Ba1 Ca1 P2 Zn1 (No. 36) by PBEsol -> volume 24 Å³/atom